ZnAgGd2 (P4/mmm), (001) biaxial strain, ε = -2% / optB88-vdW+U+SOC / density of states N(E) averaged over approximately E_F ± 0.2 eV 0.765 states/eV per atom / maximum site-projected spin moment 6.988 Bohr magnetons / maximum absolute m_orb over all atomic sites 0.007 Bohr magnetons
CrSc3N (Pm-3m) / r2SCAN+SOC (remark: not the ground state) / magnetic moment per atom 1.1 Bohr magnetons per atom
In7PAs4Sb2 (R3m), +1.5% biaxial strain in the (10-10) plane / HISS / calculated bandgap energy 0.0 eV
BaSr2Ti3O9 (P-3m1), +0.8% biaxial strain in the (0001) plane / SevenNet-l3i5 (machine-learned potential) / E(ε) − E(0) 1.635 meV atom⁻¹ / direction-averaged in-plane stress σ_ip (positive for tension) 2.610 GPa
Al2CoRu2Nb (Pmma) / SevenNet-0 (machine-learned potential) (remark: without LO-TO splitting) / maximum zone-center phonon frequency (no LO-TO splitting) 354 cm⁻¹
Cu3Mo13 (Amm2) / PET-MAD-S 1.6 (machine-learned potential) / mean atomic volume 15 Å3/atom
Al7Cu6Pd (P2/m) / r2SCAN+rVV10 / mean atomic volume 13 Å3/atom
C5H5NS3 (P-1) / optPBE-vdW (remark: doubtful: it includes the strain energy of another functional's geometry) / formation energy from the elements 0.0 eV/atom
VNa2CsSe4 (I-42m) / r2SCAN / formation energy from the elements -1.2 eV/atom
Cu6Pt5Ni3Co2 (P1), 62% unlike-species pairs, P1 ordering / EAM (force field) / mean atomic volume 12 Å3/atom
AgPdV2 (P4/mmm) / r2SCAN / formation energy from the elements 0.2 eV/atom
NaAlW2O8 (P-3m1) / LDA / formation energy from the elements -2.6 eV/atom
Li4Cu2La3 (C2/m) / r2SCAN / density of states N(E) averaged over approximately E_F ± 0.2 eV 0.723 states/eV per atom
Sn4Se5 (I4/m) / revTPSS / density of states N(E) averaged over approximately E_F ± 0.2 eV 0.497 states/eV per atom
Al2MoTi3 (P-3m1), uniaxially strained by +0.75% along [0001] / MS-B86bl / E(ε) − E(0) 0.457 meV atom⁻¹ / uniaxial stress (+ tensile, − compressive) 1.493 GPa
CB4Cl6O (R3m), +3% shear strain between [0001] and [11-20] / DD-RSH-CAM / calculated bandgap energy 7.7 eV
Fe4Si3Ge3 (C222) / LDA (remark: doubtful: it includes the strain energy of another functional's geometry) / formation energy from the elements -0.4 eV/atom
W4S3Se5 (Pm), +1.6% biaxial strain in the (001) plane / HSE06@PBE / calculated min. direct gap 1.690 eV
Mn2N (dimanganese nitride) (P-31m), up-up-down magnetic order / WC / magnetic moment per atom 0.5 Bohr magnetons per atom
AuTi4AsC2 (P-6m2) / MACE-MPA-0 (machine-learned potential) / formation energy from the elements -0.8 eV/atom
CsKCuBrCl6 (P42/mmc) / HSE06 / energy relative to the I-4m2 ordering -0.333 meV atom⁻¹
RuTa3 (P4/mmm), (001) biaxial strain, ε = -1.5% / PBEsol / density of states N(E) averaged over approximately E_F ± 0.2 eV 0.464 states/eV per atom / mean magnitude of the group velocity on the Fermi surface 5.360 10⁵ m/s / E(ε) − E(0) 9.921 meV atom⁻¹ / direction-averaged in-plane stress σ_ip (positive for tension) -6.387 GPa
TiPSe (Immm) / PBEsol / mean atomic volume 16 Å3/atom
Pd2TiHfGe4 (P4mm) / MACE-MPA-0 (machine-learned potential) / mean atomic volume 17 Å3/atom
LaF3 (lanthanum fluoride) (P63/mmc) / HSE06 / calculated min. direct gap 9.560 eV; vs experiment: LaF3 (P-3c1): band gap 9.7 eV
CoAg2Sr2O2Se2 (I4/mmm) / SOGGA11 / calculated bandgap energy 0.0 eV
SnMnAgTlCl6 (R3), lattice parameters set to TlAgMnSnBr6 values / PBEsol / maximum site-projected spin moment 4.413 Bohr magnetons / median ħω of optical transitions 5.910 eV
Cu3BS4 (I-42m) / r2SCAN+D3(BJ) / mean atomic volume 15 Å3/atom
Hf3S5Te (P3m1), +1.5% shear strain between [11-20] and [0001] / OFR2 / density of states N(E) averaged over approximately E_F ± 0.2 eV 0.202 states/eV per atom
Nb4Ag3Au5 (I4mm) / MACE-MPA-0 (machine-learned potential) / mean atomic volume 18 Å3/atom
ReTi2Se2Te4 (P3m1) / PBEsol / magnetic moment per atom 0.0 Bohr magnetons per atom
HgAg2SiSTe3 (Cm) / PET-MAD-S 1.6 (machine-learned potential) / lowest q = 0 optical phonon frequency ν_opt (minus sign if imaginary) 14.11 cm⁻¹